Formula & Space group & System & Method & Remark & Result \\
\hline
Mg$_{2}$Cd$_{3}$ZnSe$_{6}$ & C222 & - & HSE & - & calculated band gap E$_{g}$ 2.24 eV \\
Cu$_{3}$TaS$_{2}$Te$_{2}$ & Cmm2 & -1.5% [010] uniaxial strain & r²SCAN & - & lowest Γ-point phonon frequency excluding acoustic modes (imaginary reported as negative) 69.53 cm-1; average electronic part of the relative permittivity 7.290; n$_{avg}$ (long-wavelength limit, mean over directions) 2.700 \\
NaLi$_{2}$YP$_{2}$ & P$\bar{3}$m1 & with the lattice vectors of NaLi$_{2}$AcP$_{2}$ & GGA-PBEsol & doubtful & average electronic part of the relative permittivity 10.70; n$_{avg}$ (long-wavelength limit, mean over directions) 3.271 \\
Pb$_{4}$SSe$_{2}$Te & P2/m & biaxially strained by -1.6% in the (001) plane & r²SCAN & - & lowest Γ-point phonon frequency excluding acoustic modes (imaginary reported as negative) -54.74 cm-1 \\